DFT results

Be1 Ru4 Sn7 [Cm, no. 8], pair in the middle configuration | r2SCAN | minimum distance between the two beryllium atoms 3.031 angstrom